[r²SCAN+rVV10] a-SiO2 (4.1 OH/nm²), band of the bend of OH bonded to Si (mixed with the motion of the slab's own bonds; the 3rd highest in wavenumber of 3 such; one mode per cell) at the reacting site before the step O-H* + O-Hf(OH)3* → (O)2Hf(OH)2* + H2O (earlier: HfCl4 binds at O-H and loses Cl as HCl, then H2O replaces the grafted group's Cl with OH, releasing HCl (three times)), slab model with a cell area of 1.5 nm² (remark: such values missed their lab check in r2SCAN+rVV10; one small patch, and a learned potential made the glass): harmonic frequency ω = 851 cm⁻¹
[PBEsol at r²SCAN's lattice] HfZrO4 [Pc], W on Hf's site next to interstitial H, polar orthorhombic phase, Hf and Zr in alternate (001) planes, charge +1, C1 symmetry, local vibrational mode: the 3rd highest of 3, a bend or wag of H across its bond to O (remark: may lie within the host's longitudinal optical band): harmonic frequency ω = 782 cm⁻¹
[rev-vdW-DF2] dimerized Si(100) slab (2×1 reconstruction, one terminal H per dimer atom), band of the bend of CH bonded to two C (the 5th highest in wavenumber of 7 such; 2 modes per cell) at the reacting site after the step Si-H* + CoCp2 → Si-C5H5* + CoH(C5H5), slab model with a cell area of 1.2 nm² (remark: the product may have lower forms): intensity-weighted band centre (harmonic) = 897 cm⁻¹
[PBEsol at r²SCAN's lattice] beta-Ga2O3 [C2/m], Be on Ga's site next to Ti on Ga's site, charge 0, at a 4-fold site of Ga and a 6-fold site of Ga, C1 symmetry, local vibrational mode: the only one (remark: its lab check passed, but had no case like this; may lie within the host's longitudinal optical band): harmonic frequency ω = 809 cm⁻¹
[RPBE at r²SCAN's lattice] wurtzite GaN [P63mc], interstitial N next to interstitial N, charge 0, C1 symmetry, local vibrational mode: the highest of 7 found about its light atoms, shared by the defect's N and N: harmonic frequency ω = 1517 cm⁻¹
[r2SCAN] cubic yttrium oxide [Ia-3, No. 206], (Vac_Y–H_i) defect complex, charge -2, C1 symmetry, local vibrational mode: the 3rd highest of 3 found about its light atoms, a bend or wag of H across its bond to O (remark: its lab check passed, but had no case like this): harmonic frequency ω = 658 cm⁻¹, harmonic vibrational wavenumber after ¹⁶O → ¹⁸O isotopic substitution of one O atom near the defect = 654 cm⁻¹
[r²SCAN+rVV10] Ir(111) surface with a (2×2) overlayer of O in fcc hollows at 0.25 ML coverage, band of the C-C stretch of CH bonded to two C and Pt (mixed with the scissor of CH2 bonded to C and Ir; the lower in wavenumber of 2 such; one mode per cell) at the reacting site after the step Pt(MeCp)Me3 → C9H15Pt* + H* (Pt(MeCp)Me3 dissociates at a C-H bond of the ring's methyl), slab model with a cell area of 1.0 nm² (remark: such values missed their lab check in r2SCAN+rVV10; the product may have lower forms): harmonic frequency ω = 1420 cm⁻¹
[r²SCAN+rVV10] clean Si0.5Ge0.5(001)-2×1, band of the Si-H stretch of SiH bonded to two Ge and Si (one mode per cell) at the reacting site after the step SiH3CH3(g) → SiH2CH3* + H* (at the two atoms of one dimer (bare Si and bare Si)), slab model with a cell area of 2.5 nm² (remark: the product may have lower forms): harmonic frequency ω = 2152 cm⁻¹, anharmonic vibrational frequency in the Morse approximation = 2072 cm⁻¹, harmonic wavenumber with deuterium substituted for hydrogen = 1548 cm⁻¹
[PBEsol] uncovered (111) face of platinum, band of the Mo-Cl stretch of Cl bonded to Mo (one mode per cell) at the reacting site after the step MoO2Cl2 → MoO2Cl* + Cl*, slab model with a cell area of 1.1 nm² (remark: such values missed their lab check in r2SCAN+rVV10; the product may have lower forms): harmonic frequency ω = 414 cm⁻¹
[r²SCAN+rVV10] clean α-Al2O3(0001) surface, band of the symmetric N-C stretch of CH3 bonded to N (the lower in wavenumber of 2 such; one mode per cell) at the reacting site after the step SiMe2(NMe2)2 → SiMe2(NMe2)* + NMe2*, slab model with a cell area of 1.4 nm² (remark: such values missed their lab check in r2SCAN+rVV10; other bonds also changed, which the equation doesn't show; the product may have lower forms): harmonic frequency ω = 912 cm⁻¹, harmonic wavenumber with deuterium substituted for hydrogen = 806 cm⁻¹
[r2SCAN] 4H-SiC [P63mc], Si on C's site next to vanadium (V, which isn't a vacancy) on Si's site, 4H polytype, charge +3, Cs symmetry, local vibrational mode: the 4th highest of 4, mostly of atoms other than the defect's Si, in a phonon gap (remark: its lab check passed, but had no case like this): harmonic frequency ω = 675 cm⁻¹
[r2SCAN] zinc-blende GaAs [F-43m], C on As's site next to Te on As's site, charge 0, Cs symmetry, local vibrational mode: the highest of 3, mainly a stretch of Ga-C: harmonic frequency ω = 589 cm⁻¹, harmonic mode frequency ω (64-site supercell, Brillouin zone sampled at one point) = 581 cm⁻¹, vibrational frequency in the harmonic approximation with the defect's C labelled as ¹³C rather than ¹²C = 567 cm⁻¹
[PBEsol at r²SCAN's lattice] cubic cadmium telluride, (Cl_Te–H_i) defect complex, charge 0, Cs symmetry, local vibrational mode: the 2nd highest of 4, a bend or wag of H across its bonds to Cd and Cd: harmonic mode frequency ω (64-site supercell, Brillouin zone sampled at one point) = 573 cm⁻¹
[RPBE at r²SCAN's lattice] wurtzite aluminum nitride, (Ca_Al–H_i) defect complex, charge 0, Cs symmetry, local vibrational mode: the 2nd highest of 3, a bend or wag of H across its bond to N: harmonic frequency ω = 1028 cm⁻¹
[PBEsol] a-InGaZnO4 (6.9 OH/nm²), band of the bend of OH bonded to Ga and In (the higher in wavenumber of 2 such; one mode per cell) at the reacting site before the step O-H* + O-HfCl3* → (O)2HfCl2* + HCl (earlier: HfCl4 binds at O-H and loses Cl as HCl), slab model with a cell area of 1.2 nm² (remark: such values missed their lab check in r2SCAN+rVV10; one small patch, and a learned potential made the glass): harmonic frequency ω = 824 cm⁻¹
[PBEsol] Ru(0001), with a quarter layer of O in hcp hollows (2×2), band of the scissor of CH2 bonded to C and Zn (one mode per cell) at the reacting site after the step ZnEt2 → ZnEt* + Et*, slab model with a cell area of 1.0 nm² (remark: such values missed their lab check in r2SCAN+rVV10; the product may have lower forms): harmonic frequency ω = 1378 cm⁻¹